harmonic transition-state theory on RPBE//rev-vdW-DF2 gives the reaction Rh(acac)(CO)2* → Rh(acac)(CO)* + CO* on Rh(111) precovered with 6.4 CH3 per nm² (1.57 nm² cell, acac: acetylacetonate) (remark: may be too fast, as any rise to the separated fragments isn't counted) a log10(k$_f$/s⁻¹) at 200 °C of 10.8, a log10(k$_f$/s⁻¹) at 300 °C of 11.1, a log10(k$_f$/s⁻¹) at 400 °C of 11.4 and a log10(s$_r$) at 300 °C, with s$_r$ the reactive sticking coefficient without blocking by the layer of -6.1.
harmonic transition-state theory on rev-vdW-DF2 predicts that the surface step CH$_3$C(CH)CH$_2$* + O* → CH$_3$C(CH)CH* + OH* on the (110) face of tungsten (remark: this method missed its lab check on barriers) has a log10 of the forward rate constant in s⁻¹ at 200 °C, per site at unit coverages of 0.3, a log10 of the forward rate constant in s⁻¹ at 300 °C, per site at unit coverages of 2.6, a log10 of the forward rate constant in s⁻¹ at 400 °C, per site at unit coverages of 4.1 and a log10(k$_{rev}$/s⁻¹) at 300 °C, per site at unit coverages of 8.6.
harmonic transition-state theory on rev-vdW-DF2 gives the reaction Ru(acac)2(CO)* → Ru(acac)2* + CO* on Al-terminated RuAl(100) (acac: acetylacetonate) (remark: this method missed its lab check on barriers; the saddle has no imaginary mode on a rigid slab) a log10(k$_f$/s⁻¹) at 200 °C of -3.0, a log10(k$_f$/s⁻¹) at 300 °C of -0.3, a log10(k$_f$/s⁻¹) at 400 °C of 1.6 and a log10(k$_{rev}$/s⁻¹) at 300 °C, per site at unit coverages of 5.6.
harmonic transition-state theory on RPBE//rev-vdW-DF2 gives the surface reaction SiHN(CH$_3$)$_2$_ads → N(CH$_3$)$_2$_ads + SiH_ads over Mo(110) a log10(k$_f$/s⁻¹) at 200 °C of 3.6, a log10(k$_f$/s⁻¹) at 300 °C of 5.0, a log10(k$_f$/s⁻¹) at 400 °C of 6.0 and a log10(k$_{rev}$/s⁻¹) at 300 °C, per site at unit coverages of 6.6.
harmonic transition-state theory on r²SCAN+rVV10//rev-vdW-DF2 predicts that the elementary step SiH$_2$CH$_3$* → CH$_3$* + SiH$_2$* on CoSi(100) with mixed Co/Si termination (remark: the same calculation in rev-vdW-DF2 missed its lab check on barriers; the slab's lower magnetic state isn't used) has a log10(k$_f$/s⁻¹) at 200 °C of 3.9, a log10(k$_f$/s⁻¹) at 300 °C of 5.3, a log10(k$_f$/s⁻¹) at 400 °C of 6.3 and a log10(k$_{rev}$/s⁻¹) at 300 °C, per site at unit coverages of 6.8.
harmonic transition-state theory on RPBE//rev-vdW-DF2 gives the reaction CH3C(C)CH* → CH2C(C)CH* + H* on Ru(10-15) a log10(k$_f$/s⁻¹) at 200 °C of 3.8, a log10(k$_f$/s⁻¹) at 300 °C of 5.3, a log10(k$_f$/s⁻¹) at 400 °C of 6.4 and a log10(k$_{rev}$/s⁻¹) at 300 °C, per site at unit coverages of 8.2.
harmonic transition-state theory on RPBE//rev-vdW-DF2 predicts that SiCl$_3$F* → SiCl$_3$* + F* on the Si-terminated C54-TiSi$_2$(111) surface (remark: DFT didn't follow the whole path; the reactant is unbound in this method, so this means little) has a log10(k$_f$/s⁻¹) at 200 °C of 1.6, a log10(k$_f$/s⁻¹) at 300 °C of 3.4 and a log10(k$_f$/s⁻¹) at 400 °C of 4.7.
harmonic transition-state theory on r²SCAN+rVV10//rev-vdW-DF2 gives AlHCl* → AlH* + Cl* on Ir(111) (remark: the same calculation in rev-vdW-DF2 missed its lab check on barriers; a bond is so stretched that an adsorbate may be little more than its pieces; the barrier may be far too high, as the path may not begin at the reactant's lowest pose) a log10(k$_f$/s⁻¹) at 200 °C of -3.6, a log10(k$_f$/s⁻¹) at 300 °C of -0.7 and a log10(k$_f$/s⁻¹) at 400 °C of 1.3.
harmonic transition-state theory on r²SCAN+rVV10//rev-vdW-DF2 predicts that the reaction SiH$_2$I(a) → SiHI(a) + H(a) on IrSi(011), Si termination, b < a < c axis convention (remark: the same calculation in rev-vdW-DF2 missed its lab check on barriers) has a log10(k$_f$/s⁻¹) at 200 °C of 10.7, a log10(k$_f$/s⁻¹) at 300 °C of 11.2, a log10(k$_f$/s⁻¹) at 400 °C of 11.5 and a log10(k$_{rev}$/s⁻¹) at 300 °C, per site at unit coverages of 8.0.
harmonic transition-state theory on optB88-vdW//rev-vdW-DF2 predicts that the reaction SiClCH3* → SiCH3* + Cl* on Si-terminated hexagonal MoSi2(10-11) (remark: the same calculation in rev-vdW-DF2 missed its lab check on barriers; the saddle has no imaginary mode on a rigid slab; the surface itself rearranges) has a log10(k$_f$/s⁻¹) at 200 °C of 10.5, a log10(k$_f$/s⁻¹) at 300 °C of 10.7, a log10(k$_f$/s⁻¹) at 400 °C of 11.0 and a log10(k$_{rev}$/s⁻¹) at 300 °C, per site at unit coverages of 7.4.
harmonic transition-state theory on r²SCAN+rVV10//rev-vdW-DF2 gives the elementary step SiF$_3$N(CH$_3$)$_2$* → N(CH$_3$)$_2$* + SiF$_3$* on NiSi(111) with mixed Ni/Si termination (remark: the same calculation in rev-vdW-DF2 missed its lab check on barriers) a log10(k$_f$/s⁻¹) at 200 °C of 9.8, a log10(k$_f$/s⁻¹) at 300 °C of 10.2, a log10(k$_f$/s⁻¹) at 400 °C of 10.4, a log10(k$_{rev}$/s⁻¹) at 300 °C, per site at unit coverages of 1.8 and a log10 of the probability of reaction per surface impingement from the gas at 300 °C of -0.8.
harmonic transition-state theory on r²SCAN+rVV10//rev-vdW-DF2 gives AlH(CH$_3$)Cl* → AlHCl* + CH$_3$* on Al-terminated Al$_3$Ta(110) (remark: the same calculation in rev-vdW-DF2 missed its lab check on barriers) a log10(k$_f$/s⁻¹) at 200 °C of 3.8, a log10(k$_f$/s⁻¹) at 300 °C of 5.3, a log10(k$_f$/s⁻¹) at 400 °C of 6.4, a log10(k$_{rev}$/s⁻¹) at 300 °C, per site at unit coverages of 11.4 and a log10 of the probability of reaction per surface impingement from the gas at 300 °C of 0.0.
harmonic transition-state theory on optB88-vdW//rev-vdW-DF2 predicts that cleavage of Ni(CH$_2$CHCH$_2$)(CH$_2$CCH$_2$)* into Ni(CH$_2$CHCH$_2$)* and CH$_2$CCH$_2$* on δ-Ni$_2$Si(100) terminated by Ni (axis convention b < a < c) (remark: the same calculation in rev-vdW-DF2 missed its lab check on barriers) has a log10(k$_f$/s⁻¹) at 200 °C of 7.3, a log10(k$_f$/s⁻¹) at 300 °C of 8.3, a log10(k$_f$/s⁻¹) at 400 °C of 8.9 and a log10(k$_{rev}$/s⁻¹) at 300 °C, per site at unit coverages of 9.0.
harmonic transition-state theory on optB88-vdW//rev-vdW-DF2 predicts that the *Ta(NH)Br$_3$ + *H → *Ta(NH)Br$_2$ + *HBr step over N-terminated ε-phase TaN(10$\bar{1}$1) (remark: the same calculation in rev-vdW-DF2 missed its lab check on barriers; the path may rise further; only an estimate, as no saddle converged) has a log10 of the forward rate constant in s⁻¹ at 200 °C, per site at unit coverages of -31.3, a log10 of the forward rate constant in s⁻¹ at 300 °C, per site at unit coverages of -23.1, a log10 of the forward rate constant in s⁻¹ at 400 °C, per site at unit coverages of -17.2 and a log10(k$_{rev}$/s⁻¹) at 300 °C, per site at unit coverages of -10.1.
harmonic transition-state theory on rev-vdW-DF2 gives the reaction Al(CH3)2Cl2* → Al(CH3)2Cl* + Cl* on Al/Ir-terminated IrAl(110) (remark: this method missed its lab check on barriers) a log10(k$_f$/s⁻¹) at 200 °C of 10.3, a log10(k$_f$/s⁻¹) at 300 °C of 10.7, a log10(k$_f$/s⁻¹) at 400 °C of 10.9 and a log10(k$_{rev}$/s⁻¹) at 300 °C, per site at unit coverages of 4.8.
harmonic transition-state theory on RPBE//rev-vdW-DF2 gives adsorbed Ti(CH₃)I₃ + adsorbed H → adsorbed TiI₃ + adsorbed CH₄ on Al-terminated Al₃Ti(110) (remark: a lower path, on which other bonds change too, may exist) a log10 of the forward rate constant in s⁻¹ at 200 °C, per site at unit coverages of 2.4, a log10 of the forward rate constant in s⁻¹ at 300 °C, per site at unit coverages of 4.4, a log10 of the forward rate constant in s⁻¹ at 400 °C, per site at unit coverages of 5.9 and a log10(k$_{rev}$/s⁻¹) at 300 °C, per site at unit coverages of -5.8.